At the r²SCAN+rVV10//rev-vdW-DF2 level, the reaction Ru(cymene)(chd)(g) + 43/3 O3(g) → Ru(s) + 16 CO2(g) + 11 H2O(g) (chd: 1,3-cyclohexadiene, cymene: p-cymene) (remark: this method missed its lab check, putting depositions too far uphill) shows an E_elec(products) − E_elec(reactants) of -113.36 eV, a reaction free energy at 200 °C with each gas at 1 bar of -120.73 eV, a reaction free energy at 300 °C with each gas at 1 bar of -122.39 eV and a reaction free energy at 400 °C with each gas at 1 bar of -124.01 eV.